crystal	system	functional	remark	result
a-GaZnO (Ga:Zn = 5:1)	Ga atom (bonded to 5 O; to 6 O without the defect; 3.93 Å from the defect) at an O vacancy (charge 0; the missing O was bonded to 1 Ga and 2 Zn; nearest metals Ga at 1.5 Å, Zn at 1.6 Å, Zn at 2.5 Å, Ga at 3.2 Å and Ga at 3.5 Å)	r2SCAN	not checked against measurements; a learned potential made the glass; with the core hole its sign may differ	initial-state Ga 1s binding energy relative to the average for gallium in the defect-free film 0.19 eV; initial-state Ga 1s core-level shift (CLS) from the same atom's binding energy in the pristine structure -0.07 eV
interstitial H in amorphous In-W-Zn-O with an In:W:Zn atomic ratio of 3:1:2	mean over sites	HSE06 (relaxed in HSE06)	a learned potential made the glass; probably too shallow; leaves out levels buried in the valence band, so may be too shallow	occupied H single-particle level referenced to the conduction band edge, charge -1 -2.70 eV
cuprite Cu₂O	H-Zn pair (Hᵢ–Zn_Cu), charge 0, C1 but nearly Cs symmetry, local vibrational mode: the 3rd highest of 3, in a phonon gap	RPBE at r2SCAN's lattice	its lab check passed, but had no case like this; the structure may be metastable in r2SCAN; may lie within the host's longitudinal optical band	mode frequency (harmonic) 368 cm^-1
In/Gd co-doped zinc-blende AlN (12.5% In and 12.5% Gd, as fractions of cation sites)	stress-free, one quasi-random Al36In6Gd6N48 cell	r2SCAN+rVV10	-	ECN of N 3.6; mean N bond length 1.938 angstrom